Crystal	Space group	Case	Method	Remark	Result
Li2AuTl	No. 216	structure optimized with r2SCAN	LAK + Boltzmann transport with a constant mean free path	the same calculation in r2SCAN missed its lab check; the lattice has imaginary phonons at 295 K in one or more functionals	ordinary R_H at 295 K (low-field limit, negative if electron-like) 0.588 ×10⁻¹⁰ m³/C
Lu2Pd2Pb	P4/mbm	r2SCAN structure	PBEsol + Boltzmann transport with a constant relaxation time	the same calculation in r2SCAN missed its lab check on Hall coefficients for a constant mean free path	ordinary Hall effect (OHE) coefficient in a weak a-axis magnetic field at 295 K (negative for electrons) 1.42 ×10⁻¹⁰ m³/C; low-field ordinary R_H (295 K, H ∥ c) 0.052 ×10⁻¹⁰ m³/C; direction-averaged ordinary low-field Hall coefficient R_H at 295 K (negative for electrons) 0.962 ×10⁻¹⁰ m³/C